[MACE-MPA-0 (machine-learned potential)] tetragonal GePbPd5 [P4/mmm] (remark: without LO-TO splitting): top zone-centre optical mode = 217 cm⁻¹
[MACE-MPA-0 (machine-learned potential)] rhombohedral Pb5S7SnZn [R3m] (remark: without LO-TO splitting): top zone-centre optical mode = 265 cm⁻¹
[PBEsol] orthorhombic Ag9Li [Pmmm] (remark: without LO-TO splitting): top zone-centre optical mode = 322 cm⁻¹
[PET-OMat-S (machine-learned potential)] rhombohedral F3K2LiMoO3 [R3] (remark: without LO-TO splitting): top zone-centre optical mode = 833 cm⁻¹
[PET-OMat-S (machine-learned potential)] LaPtPdAl2 [P4/nmm] (remark: without LO-TO splitting): top zone-centre optical mode = 310 cm⁻¹
[PET-MAD-S 1.6 (machine-learned potential)] monoclinic AgClGa2S3 [Cm] (remark: without LO-TO splitting): top zone-centre optical mode = 367 cm⁻¹
[SevenNet-0 (machine-learned potential)] tetragonal MoN5Ti4 [I4/mmm] (remark: without LO-TO splitting): top zone-centre optical mode = 526 cm⁻¹
[PBEsol] tetragonal AgAl2S4 [P-42m] (remark: without LO-TO splitting): top zone-centre optical mode = 453 cm⁻¹
[SOGGA] cubic Au3V [Pm-3m] (remark: without LO-TO splitting): top zone-centre optical mode = 181 cm⁻¹
[PBEsol] GaBP2 [P3m1] (remark: without LO-TO splitting): top zone-centre optical mode = 726 cm⁻¹
[HSE03] tetragonal ordered YTa0.5Nb0.5Sn [P-4m2] (remark: without LO-TO splitting): top zone-centre optical mode = 211 cm⁻¹
[PBEsol] Nb8Ag [I4/mmm] (remark: without LO-TO splitting): top zone-centre optical mode = 227 cm⁻¹
[PET-MAD-S 1.6 (machine-learned potential)] tetragonal ordered SnS0.25Se0.5Te0.25 [P4mm] (remark: without LO-TO splitting): top zone-centre optical mode = 223 cm⁻¹
[PET-OMat-S (machine-learned potential)] cubic AlGaIrNi [F-43m] (remark: without LO-TO splitting): top zone-centre optical mode = 290 cm⁻¹
[PET-OMat-S (machine-learned potential)] Hf2ZnC [P63/mmc] (remark: without LO-TO splitting): top zone-centre optical mode = 591 cm⁻¹
[EAM (force field)] hexagonal Ag3Ni [P63/mmc] (remark: without LO-TO splitting): top zone-centre optical mode = 196 cm⁻¹